We ran HISS+SOC on the (100) surface of Pb4SnS5 [I4/m] (9.3 Å film) (remark: doubtful: the cells may differ in a second way, such as a distortion that only some of them made, so their differences needn't come from the stated change) and found that its theoretical minimum vertical band gap is 1.512 eV. When Si2GeN4 [P21/m] is calculated with r²SCAN, the theoretical minimum vertical band gap is 4.394 eV. When the (11-20) surface of RbLiPbCl6 [P312] (9.9 Å film) is calculated with HSEsol, the theoretical minimum vertical band gap is 1.528 eV. When tetragonal N2 Na1 Ta1 [I-42d, no. 122] is calculated with HSE06, the theoretical minimum vertical band gap is 3.876 eV. When the (001) surface of BaHfSe3 [Cmcm] (10.4 Å film) is calculated with HSE06, the theoretical minimum vertical band gap is 2.115 eV. When the (10-11) surface of rhombohedral hexalithium uranate [R-3m, no. 166] (15.5 Å thick) is calculated with PBEsol, the theoretical minimum vertical band gap is 2.192 eV. When the (100) surface of orthorhombic Be1 S2 Zn1 [Pna21, no. 33] (12.4 Å thick) is calculated with WC, the theoretical minimum vertical band gap is 3.117 eV. When In5AsSb4 [I-4] is calculated with HSE06, the theoretical minimum vertical band gap is 0.269 eV.